## GeTe(110) [Fm3̄m] with a Nb₅Si₃(110) [I4/mcm] overlayer
r2SCAN+rVV10 results
remark: this method failed a lab check: work of separation
work of separation W_sep: 2.81 J m-2